With DFT (LDA), we obtain for C8H6N2S6 (P21/c) (at 2 GPa) an electron effective mass of 0.49 m_e.
Calculations on Sc₃HfN₄ (Cmmm) (-3% uniaxial strain along [001]) with DFT-PBEsol yield a volume of 11.0 Å³/atom.
With PET-OMat-S (machine-learned potential), we obtain for V2FeGaN (P4/mmm) (remark: doubtful: the cell is unstable against strain in DFT) an elastic constant C44 of 73.50 GPa, a Poisson's ratio (Hill average) of 0.384, a longitudinal speed of sound in a polycrystal of 6.056 km/s, a transverse speed of sound in a polycrystal of 2.628 km/s and an elastic Debye temperature of 388.6 K.
Calculations on Ag4In3Sn3 (P3m1) with DFT (r2SCAN) yield a volume of 23.9 Å³/atom.